DFT results

GGA-PBEsol run on CuIn (#166), at 20 GPa finished: volume per atom = 15 A^3/atom